Computed values

| Compound | Space group | System | Method | Remark | Result |
|---|---|---|---|---|---|
| cubic Zn₇MgSe₈ | F4̄3m, #216 | nickel substituting for magnesium (Ni_Mg), alloy with an ordered atomic arrangement | r2SCAN with HSE06 band edges | such peaks were too low in GaN; this method missed its lab check on levels | peak photon energy emitted if hole capture by the -1 charge state is radiative 1.78 eV |
| Aurivillius-phase SrBi2Ta2O9 | Cmc21 | interstitial Pt | r2SCAN with HSE06 band edges | a lower state may be missing; such peaks were too low in GaN | emission peak energy for radiative electron capture in charge state +4 1.72 eV |
| ZrSiO4 | I41/amd | Ge on Zr's site | r2SCAN with HSE06 band edges | such peaks were too low in GaN | peak photon energy emitted if hole capture by the -2 charge state is radiative 2.76 eV |
| α-gallium sesquioxide | - | silicon substituting for oxygen (Si_O) | r2SCAN with HSE06 band edges | an unsure finite-size correction; such peaks were too low in GaN | peak photon energy emitted if hole capture by the +5 charge state is radiative 1.11 eV |
| zinc-blende CdS | F-43m | interstitial Ni | r2SCAN with HSE06 band edges | a lower state may be missing; such peaks were too low in GaN | emission peak energy for radiative electron capture in charge state +2 0.85 eV |
| hafnium zirconate (HfZrO₄) | Cmmm, #65 | cadmium substituting for hafnium (Cd_Hf) | r2SCAN with HSE06 band edges + a polaron self-interaction correction | such peaks were too low in GaN | emission peak energy for radiative electron capture in charge state -1 3.09 eV |
| cubic Al₃GaP₄ | P4̄3m, #215 | tungsten substituting for gallium (W_Ga), alloy with an ordered atomic arrangement | r2SCAN with HSE06 band edges | such peaks were too low in GaN | peak photon energy emitted if hole capture by the 0 charge state is radiative 1.52 eV |
| B-ditantalum pentoxide | - | boron substituting for oxygen (B_O), Wyckoff position 8f, coordinated by 2 Ta at 1.92 Å on average | r2SCAN with HSE06 band edges | such peaks were too low in GaN | peak photon energy emitted if hole capture by the 0 charge state is radiative 3.30 eV |
| rhombohedral lead zirconate titanate 50/50 (Pb₂ZrTiO₆) | R3m, #160 | iridium substituting for titanium (Ir_Ti) | r2SCAN with HSE06 band edges | such peaks were too low in GaN | emission peak energy for radiative electron capture in charge state 0 1.48 eV |
| rhombohedral yttrium oxide fluoride | R3̄m, #166 | platinum substituting for yttrium (Pt_Y) | r2SCAN with HSE06 band edges | such peaks were too low in GaN | peak photon energy emitted if hole capture by the -3 charge state is radiative 2.81 eV |
| YAG (yttrium aluminium garnet) | - | palladium substituting for yttrium (Pd_Y) | r2SCAN with HSE06 band edges | such peaks were too low in GaN | emission peak energy for radiative electron capture in charge state 0 2.43 eV |
| MgAl2O4 spinel | Fd-3m | W on Mg's site | r2SCAN with HSE06 band edges | such peaks were too low in GaN | peak photon energy emitted if hole capture by the +1 charge state is radiative 2.82 eV |
| tetragonal AlGaSb₂ | P4̄m2, #115 | arsenic substituting for gallium (As_Ga), alloy with an ordered atomic arrangement | r2SCAN+rVV10 with HSE06 band edges | such peaks were too low in GaN | emission peak energy for radiative electron capture in charge state +1 0.49 eV |
| zinc-blende ZnS | F4̄3m, #216 | scandium substituting for zinc (Sc_Zn) | r2SCAN with HSE06 band edges + a polaron self-interaction correction | such peaks were too low in GaN; this method missed its lab check on levels | peak photon energy emitted if hole capture by the 0 charge state is radiative 2.31 eV |